compound & symmetry & functional & result & measured \\
\hline
C2S (Ca$_2$SiO$_4$) & Imma & DFT (r2SCAN) & calculated density 3.28 g/cm³; E$_{compound}$ − E$_{competing}$ phases 138 meV/atom; cohesive energy E$_c$ 6.07 eV/atom & Ca2SiO4 (larnite (β), P21/c): density = 3.28 g/cm³ (measured specific gravity) \\
GaPO4 & I-4 & DFT (PBEsol) & calculated density 3.03 g/cm³; E$_{compound}$ − E$_{competing}$ phases -58 meV/atom & GaPO4 (P3121): density = 3570 kg/m³ \\
Sr$_2$LaN$_2$ & R$\bar{3}$m & DFT (r2SCAN) & calculated density 4.52 g/cm³; E$_{compound}$ − E$_{competing}$ phases 10 meV/atom; cohesive energy E$_c$ 4.43 eV/atom; DOS at the Fermi level 0.17 per eV per atom & - \\
CdBiAs & P1 & r2SCAN+rVV10 & calculated density 8.02 g/cm³; E$_{compound}$ − E$_{competing}$ phases 157 meV/atom; cohesive energy E$_c$ 2.24 eV/atom; DOS at the Fermi level 0.28 per eV per atom & - \\
Ga4SnSb2Te & I-42m & r2SCAN+rVV10 & calculated density 5.51 g/cm³; E$_{compound}$ − E$_{competing}$ phases 21 meV/atom; cohesive energy E$_c$ 3.15 eV/atom & - \\
scheelite-type sodium pertechnetate & I4$_1$/a & DFT (r2SCAN) & calculated density 3.74 g/cm³; E$_{compound}$ − E$_{competing}$ phases -143 meV/atom; cohesive energy E$_c$ 4.89 eV/atom & - \\
Li2US3 & C2/m & DFT (r2SCAN) & calculated density 4.79 g/cm³; E$_{compound}$ − E$_{competing}$ phases -23 meV/atom; cohesive energy E$_c$ 4.61 eV/atom; DOS at the Fermi level 0.17 per eV per atom & - \\
FeB-type YCu & - & DFT (r2SCAN) & calculated density 5.89 g/cm³; E$_{compound}$ − E$_{competing}$ phases -39 meV/atom; cohesive energy E$_c$ 4.25 eV/atom; DOS at the Fermi level 0.63 per eV per atom & - \\
Cu$_2$ZnGeTe$_3$Se & Cm & r2SCAN+rVV10 & calculated density 5.95 g/cm³; E$_{compound}$ − E$_{competing}$ phases 44 meV/atom; cohesive energy E$_c$ 3.27 eV/atom; DOS at the Fermi level 0.02 per eV per atom & - \\
VIr$_5$ & Cmmm & DFT (r2SCAN) & calculated density 20.00 g/cm³; E$_{compound}$ − E$_{competing}$ phases 14 meV/atom; DOS at the Fermi level 0.58 per eV per atom & - \\
NaTlNiF$_6$ & P$\bar{3}$1c & r2SCAN+U & calculated density 5.36 g/cm³; E$_{compound}$ − E$_{competing}$ phases 32 meV/atom & - \\
LaCrO4Cl & C2/m & r2SCAN+U & calculated density 3.79 g/cm³; E$_{compound}$ − E$_{competing}$ phases -21 meV/atom & - \\